Computed values

| compound | system | functional | Cu–Cu distance across the most strained bond at the point of maximum stress [Å] | radius of the largest empty sphere at the stress maximum, to the nearest atomic centre [Å] | largest shear offset between neighbouring atoms at the highest stress [Å] |
|---|---|---|---|---|---|
| Σ7 (321)[-111] symmetric tilt grain boundary in fcc Cu | pulled along its normal at 0 K with the lateral lattice held, 50-site bicrystal 4.4 Å across at its narrowest with boundaries 12 Å apart, 450 eV cutoff, strain counted from the clean bicrystal's length | DFT-r2SCAN | 3.70 | 2.3 | 0.4 |